Formula, Symmetry, System, Theory, Energy relative to the P3m1 order with 40% unlike pairs [meV/atom]
Ga4N2PAs, No. 156, "P3m1 configuration, 30% heteroatomic pairs", PET-OMat-S (machine-learned potential), -9.258